We ran HSE on Bi6As2SbS11 (No. 1) (short dopant–dopant distance) (remark: doubtful: the cells may differ in a second way, such as a distortion that only some of them made, so their differences needn't come from the stated change) and found that its calculated largest spacing between adjacent energy levels near the Fermi level is 0.909 eV and its calculated HOMO-LUMO energy gap ΔEHL is 0.909 eV.
We ran MS-PBEl on a tellurium-for-phosphorus substitution (4-fold site) in Zn4RbP3 (No. 166) (1/12 substitution) (remark: doubtful: it includes the strain energy of another functional's geometry) and found that its ΔE_sub is 0.08 eV.
When Al3MnY3Si2 (No. 189) is calculated with GGA-PBEsol (remark: not the ground state), the elastic stiffness constant C13 is 68.11 GPa, the elastic stiffness constant C33 is 180.0 GPa, the elastic stiffness constant C44 is 101.2 GPa, the max. atomic spin moment ms is 2.133 Bohr magnetons, the Poisson's ratio νH in the Hill approximation is 0.197 and the longitudinal wave velocity of the polycrystalline aggregate is 6.596 km s⁻¹.
We ran HSE12 on CuTi5(100) surface (No. 65) (6.0 Å slab) and found that its DOS within ~0.2 eV of EF is 0.476 states/eV per atom.